Calculated properties

When LaRh2Al10 (Cmcm) is calculated with r²SCAN, the zz component of the La electric-field-gradient tensor in its principal axis system is 1.09 ×10²¹ V/m², the electric field gradient asymmetry η at the lanthanum nucleus is 0.72, the La quadrupolar coupling constant C_Q (absolute value) is 5.43 MHz, the highest nuclear quadrupole resonance frequency of lanthanum is 1.10 MHz, the zz component of the Rh electric-field-gradient tensor in its principal axis system is 2.02 ×10²¹ V/m² and the electric field gradient asymmetry η at the rhodium nucleus is 0.95. When Au9 In2 Sr3 (Immm) is calculated with r²SCAN, the zz component of the In electric-field-gradient tensor in its principal axis system is -5.42 ×10²¹ V/m², the electric field gradient asymmetry η at the indium nucleus is 0.19, the In quadrupolar coupling constant C_Q (absolute value) is 101 MHz and the highest nuclear quadrupole resonance frequency of indium is 16.8 MHz.